Q: What does DFT-r2SCAN give for Ni3Co2Fe2 (space group Cmmm)?
A: The atomic volume is 11.0 Å³/atom.